DFT results

When an O atom (neighbours Ga at 1.93 Å (which has 4 O), Zn at 1.96 Å (3 O), Zn at 1.97 Å (4 O), In at 2.25 Å (6 O); 2.26 Å from the defect) at an O vacancy (charge 0; the missing O was bonded to 2 In, 1 Ga and 1 Zn; nearest metals Zn at 1.8 Å, In at 1.8 Å, Ga at 2.3 Å, In at 2.6 Å and Zn at 3.3 Å) in amorphous In-Ga-Zn-O (In:Ga:Zn = 1:3:6) (smeared by 1 eV, energy axis anchored to the peak position measured for ZnO) is calculated with LAK with a full core hole on r2SCAN geometries (remark: not checked against measurements; a learned potential made the glass; it may ionize in a larger cell), the σ_peak (O K-edge absorption, 1st of 4 peaks) is 0.88 Mb, the σ_abs at O K-edge peak 2 of 4 is 0.87 Mb, the O K-edge XANES intensity at the top of peak 3 of 4 (as a cross section) is 0.52 Mb and the O K-edge XAS peak cross-section (peak 4 of 4) is 0.35 Mb.

We ran r2SCAN with half a core hole on an O atom (neighbours Zn at 1.87 Å (which has 3 O), Ga at 1.88 Å (5 O), Zn at 2.09 Å (4 O), In at 2.36 Å (6 O); 2.41 Å from the defect) at an O vacancy (charge +2; the missing O was bonded to 1 Ga and 3 Zn; nearest metals Zn at 2.2 Å, Zn at 2.4 Å, Ga at 2.7 Å, Zn at 2.9 Å and In at 3.5 Å) in amorphous In-Ga-Zn-O (In:Ga:Zn = 1:2:1) (smeared by 1 eV, energy axis anchored to the peak position measured for ZnO) (remark: not checked against measurements; a learned potential made the glass) and found that its σ_peak (O K-edge absorption, 1st of 3 peaks) is 1.20 Mb, its σ_abs at O K-edge peak 2 of 3 is 0.89 Mb and its O K-edge XANES intensity at the top of peak 3 of 3 (as a cross section) is 0.64 Mb.

When an O atom (neighbours Zn at 1.85 Å (which has 3 O), Ga at 1.90 Å (5 O), Ga at 1.95 Å (4 O); 3.53 Å from the defect) at an O vacancy (charge 0; the missing O was bonded to 1 In, 1 Ga and 1 Zn; nearest metals Ga at 1.5 Å, In at 1.9 Å, Zn at 3.0 Å, Zn at 3.4 Å and Zn at 3.7 Å) in amorphous InGaZnO4 of low density (5.24 g/cm³) (1 eV broadening, energy scale calibrated to ZnO's measured peak) is calculated with r2SCAN with a full core hole (remark: not checked against measurements; a learned potential made the glass), the σ_peak (O K-edge absorption, 1st of 3 peaks) is 1.10 Mb, the σ_abs at O K-edge peak 2 of 3 is 0.76 Mb and the O K-edge XANES intensity at the top of peak 3 of 3 (as a cross section) is 0.45 Mb.

We ran LAK with a full core hole on r2SCAN geometries on an O atom (neighbours Ga at 1.83 Å (which has 5 O), In at 2.10 Å (5 O), In at 2.16 Å (4 O); 3.34 Å from the defect) at an O vacancy (charge 0; the missing O was bonded to 3 In and 1 Zn; nearest metals In at 1.7 Å, In at 1.8 Å, In at 2.7 Å, Zn at 2.7 Å and In at 3.6 Å) in amorphous In-Ga-Zn-O (In:Ga:Zn = 5:1:3) (smeared by 1 eV, energy axis anchored to the peak position measured for ZnO) (remark: not checked against measurements; a learned potential made the glass) and found that its σ_peak (O K-edge absorption, 1st of 3 peaks) is 0.85 Mb, its σ_abs at O K-edge peak 2 of 3 is 0.87 Mb and its O K-edge XANES intensity at the top of peak 3 of 3 (as a cross section) is 0.35 Mb.

We ran r2SCAN with half a core hole on an O atom (of a hydroxyl; neighbours In at 2.14 Å (which has 5 O), In at 2.20 Å (6 O), Zn at 2.47 Å (5 O); H at 0.994 Å; 0.99 Å from the defect) at interstitial H (charge +1; as a hydroxyl; nearest metals In at 2.5 Å, In at 2.7 Å, In at 2.7 Å, Zn at 2.8 Å and Zn at 3.0 Å) in amorphous In-Ga-Zn-O (In:Ga:Zn = 5:1:6) (smeared by 1 eV, energy axis anchored to the peak position measured for ZnO) (remark: not checked against measurements; a learned potential made the glass) and found that its σ_peak (O K-edge absorption, 1st of 2 peaks) is 0.87 Mb and its σ_abs at O K-edge peak 2 of 2 is 1.79 Mb.

When an O atom (neighbours In at 2.10 Å (which has 5 O), In at 2.10 Å (5 O), In at 2.10 Å (5 O); 3.16 Å from the defect) at an O vacancy (charge +2; the missing O was bonded to 3 In; nearest metals In at 2.1 Å, In at 2.1 Å, In at 2.3 Å, In at 3.5 Å and In at 3.6 Å) in glassy In₂O₃ (smeared by 1 eV, energy axis anchored to the peak position measured for ZnO) is calculated with r2SCAN with a full core hole (remark: not checked against measurements; a learned potential made the glass; includes a lasting rearrangement of the glass), the σ_peak (O K-edge absorption, 1st of 2 peaks) is 1.29 Mb and the σ_abs at O K-edge peak 2 of 2 is 0.62 Mb.

We ran r2SCAN with half a core hole on an O atom (neighbours In at 2.11 Å (which has 5 O), In at 2.12 Å (6 O), In at 2.21 Å (6 O), In at 2.45 Å (6 O)) in amorphous In-Ga oxide (In:Ga = 3:1) (defect-free, quenched sample 2, 1 eV broadening, energy scale calibrated to ZnO's measured peak) (remark: not checked against measurements; a learned potential made the glass) and found that its σ_peak (O K-edge absorption, 1st of 3 peaks) is 1.42 Mb, its σ_abs at O K-edge peak 2 of 3 is 1.13 Mb and its O K-edge XANES intensity at the top of peak 3 of 3 (as a cross section) is 0.95 Mb.

We ran r2SCAN with a full core hole on an O atom (neighbours In at 2.10 Å (which has 5 O), In at 2.19 Å (5 O), In at 2.20 Å (6 O), In at 2.22 Å (6 O)) in amorphous In-Ga-Zn-O (In:Ga:Zn = 3:1:2) (undefected host, quenched structure no. 1, broadening width 1 eV, energies corrected to reproduce the experimental peak in ZnO) (remark: not checked against measurements; a learned potential made the glass) and found that its σ_peak (O K-edge absorption, 1st of 3 peaks) is 1.16 Mb, its σ_abs at O K-edge peak 2 of 3 is 0.77 Mb and its O K-edge XANES intensity at the top of peak 3 of 3 (as a cross section) is 0.33 Mb.